Compound, Space group, Functional, Remark, Top optical phonon [cm⁻¹]
Al2Cd3O8Si, Cm, SevenNet-0 (machine-learned potential), without LO-TO splitting, 764